MnFeHfSi₂ in I4̄m2, tetragonal, neutral hafnium-on-iron antisite, 25 atoms per supercell / DFT (r2SCAN) / average outward relaxation of the first-neighbor shell around the defect 0.156 angstrom / maximum host-atom displacement 0.156 angstrom
YNiBi in I4̄m2, tetragonal, neutral yttrium-on-bismuth antisite, 24-atom supercell at +2% (001) epitaxial strain / DFT (PBEsol) / average outward relaxation of the first-neighbor shell around the defect -0.053 angstrom / maximum host-atom displacement 0.069 angstrom
Hf₄GaSnN₂ in P6̄m2, hexagonal, neutral gallium-on-hafnium antisite (site 1 of 2), 32 atoms per supercell / DFT (r2SCAN) / average outward relaxation of the first-neighbor shell around the defect 0.161 angstrom / maximum host-atom displacement 0.169 angstrom
Zr₇CN₆ in C2/m, monoclinic, neutral zirconium vacancy (site 1 of 4), 42 atoms per supercell / DFT (r2SCAN) / average outward relaxation of the first-neighbor shell around the defect 0.122 angstrom / maximum host-atom displacement 0.135 angstrom
Cd₂HgSeTe₂ in C2, monoclinic, neutral selenium vacancy, 24 atoms per supercell / DFT (PBEsol) / average outward relaxation of the first-neighbor shell around the defect 0.350 angstrom / maximum host-atom displacement 0.711 angstrom
BaSr₂Ca₄ in P3m1, trigonal, neutral barium-on-calcium antisite (next to 3 Ba, 6 Ca and 3 Sr), 28 atoms per supercell / DFT (r2SCAN) (remark: doubtful: the cell, or its vacuum, may be too small for this result) / average outward relaxation of the first-neighbor shell around the defect 0.033 angstrom
Li3LuBr6 in C2, neutral Lu vacancy, 50-atom cell / DFT (r2SCAN) / average outward relaxation of the first-neighbor shell around the defect -0.218 angstrom / maximum host-atom displacement 0.752 angstrom
NaLi₂InF₆ in R3, rhombohedral, neutral lithium vacancy (site 2 of 2), 40 atoms per supercell / DFT (r2SCAN) / average outward relaxation of the first-neighbor shell around the defect 0.252 angstrom / maximum host-atom displacement 0.263 angstrom
Y3IrAl3SnGe in P3, neutral Ir-on-Al antisite, 27-atom cell / DFT (r2SCAN) / average outward relaxation of the first-neighbor shell around the defect -0.024 angstrom / maximum host-atom displacement 0.276 angstrom
Sc₄Ni₅Zn in P4/mmm, tetragonal, neutral zinc vacancy, 40 atoms per supercell / DFT (r2SCAN) / average outward relaxation of the first-neighbor shell around the defect -0.007 angstrom / maximum host-atom displacement 0.212 angstrom
Ca₂Zn₃InGa₄ in P4̄m2, tetragonal, neutral calcium vacancy, 30 atoms per supercell / DFT (r2SCAN) / average outward relaxation of the first-neighbor shell around the defect -0.013 angstrom / maximum host-atom displacement 0.081 angstrom
Zr₈C₄O in P4̄m2, tetragonal, neutral carbon vacancy (site 1 of 3), 26 atoms per supercell / DFT (r2SCAN) / average outward relaxation of the first-neighbor shell around the defect 0.070 angstrom / maximum host-atom displacement 0.100 angstrom
RhCu₂Zn₅ in C2/m, monoclinic, neutral zinc vacancy (next to 4 Cu, 2 Rh and 6 Zn), 32 atoms per supercell / DFT (r2SCAN) / average outward relaxation of the first-neighbor shell around the defect -0.042 angstrom / maximum host-atom displacement 0.163 angstrom
TaWMo₅ in I4mm, tetragonal, neutral molybdenum-on-tantalum antisite, 35 atoms per supercell / DFT (r2SCAN) / average outward relaxation of the first-neighbor shell around the defect -0.021 angstrom / maximum host-atom displacement 0.022 angstrom
Mn₂Cr₃GaS₈ in R3̄m, rhombohedral, neutral chromium-on-manganese antisite, 28 atoms per supercell / DFT (PBEsol) / average outward relaxation of the first-neighbor shell around the defect -0.011 angstrom / maximum host-atom displacement 0.013 angstrom
ZrSnPt₂S₈ in P3m1, trigonal, neutral sulfur vacancy (site 5 of 8), 36 atoms per supercell / r2SCAN+rVV10 / average outward relaxation of the first-neighbor shell around the defect 0.001 angstrom / maximum host-atom displacement 0.089 angstrom
SnGe₆Si in Cm, monoclinic, neutral germanium vacancy (site 6 of 6), 32 atoms per supercell / DFT (r2SCAN) / average outward relaxation of the first-neighbor shell around the defect 0.348 angstrom / maximum host-atom displacement 0.607 angstrom
In₂GaP₂As in Cm, monoclinic, neutral arsenic-on-indium antisite (next to 1 As and 3 P), 36 atoms per supercell / DFT (r2SCAN) / average outward relaxation of the first-neighbor shell around the defect -0.003 angstrom / maximum host-atom displacement 0.045 angstrom
AuCu₂ in P6₃/mmc, hexagonal, neutral copper vacancy (12-fold site), 36 atoms per supercell / DFT (r2SCAN) (remark: doubtful: the result may have an error that comes from the set-up or the analysis) / average outward relaxation of the first-neighbor shell around the defect -0.057 angstrom
Mg₃Pd₁₂Ag in P4/mmm, tetragonal, neutral magnesium vacancy (site 1 of 2), 32 atoms per supercell / DFT (r2SCAN) / average outward relaxation of the first-neighbor shell around the defect -0.045 angstrom / maximum host-atom displacement 0.101 angstrom
PtPd₃Ga₄ in R3, rhombohedral, neutral palladium vacancy, 32 atoms per supercell / DFT (r2SCAN) / average outward relaxation of the first-neighbor shell around the defect -0.052 angstrom / maximum host-atom displacement 0.141 angstrom
Na₂PbMnCl₆ in R3, rhombohedral, neutral manganese-on-chlorine antisite (site 2 of 2), 30 atoms per supercell / hybrid DFT (HSE06) / average outward relaxation of the first-neighbor shell around the defect -0.157 angstrom / maximum host-atom displacement 0.925 angstrom
HfTi₂C in Cmmm, orthorhombic, neutral hafnium vacancy, 36 atoms per supercell / DFT (r2SCAN) / average outward relaxation of the first-neighbor shell around the defect 0.022 angstrom / maximum host-atom displacement 0.047 angstrom
LaSc₂Zn in P4/mmm, tetragonal, neutral lanthanum vacancy, 32 atoms per supercell / DFT (r2SCAN) / average outward relaxation of the first-neighbor shell around the defect -0.062 angstrom / maximum host-atom displacement 0.331 angstrom
MgScAu₄Al₂ in R3̄m, rhombohedral, neutral aluminum-on-gold antisite (next to 4 Al, 6 Au, 3 Mg and 1 Sc), 32 atoms per supercell / DFT (r2SCAN) / average outward relaxation of the first-neighbor shell around the defect -0.042 angstrom / maximum host-atom displacement 0.255 angstrom
TiCo₂Ni in P4/mmm, tetragonal, neutral cobalt vacancy, 32 atoms per supercell / DFT (r2SCAN) (remark: doubtful) / average outward relaxation of the first-neighbor shell around the defect -0.013 angstrom / maximum host-atom displacement 0.062 angstrom
SnGeSi6 in Pmm2, neutral Si vacancy (site 3 of 6), 32-atom cell / DFT (r2SCAN) / average outward relaxation of the first-neighbor shell around the defect -0.436 angstrom / maximum host-atom displacement 1.977 angstrom
AuCu₆Sn₅ in Pm, monoclinic, neutral copper vacancy (next to 2 Cu and 6 Sn), 24 atoms per supercell / DFT (r2SCAN) / average outward relaxation of the first-neighbor shell around the defect -0.035 angstrom / maximum host-atom displacement 0.194 angstrom
Ra₂YOsO₆ in I4/mmm, tetragonal, neutral yttrium-on-osmium antisite, 40 atoms per supercell / DFT (r2SCAN) (remark: not the ground state) / average outward relaxation of the first-neighbor shell around the defect 0.175 angstrom / maximum host-atom displacement 0.175 angstrom
Mg₂IrCu₃ in R3̄m, rhombohedral, neutral magnesium-on-iridium antisite, 24 atoms per supercell / DFT (r2SCAN) / average outward relaxation of the first-neighbor shell around the defect 0.070 angstrom / maximum host-atom displacement 0.133 angstrom
Sc₃Zr₅N₈ in R3̄m, rhombohedral, neutral zirconium vacancy (site 2 of 3), 32 atoms per supercell / DFT (r2SCAN) / average outward relaxation of the first-neighbor shell around the defect 0.117 angstrom / maximum host-atom displacement 0.123 angstrom
WMo₃STe₇ in Cm, monoclinic, neutral tellurium vacancy (site 3 of 7), 24 atoms per supercell / r2SCAN+rVV10 / average outward relaxation of the first-neighbor shell around the defect -0.099 angstrom / maximum host-atom displacement 0.135 angstrom